[DFT-r2SCAN] InAlO3 (C2/m): mean distance d_avg of the 6 nearest atoms from the Al site = 1.957 Å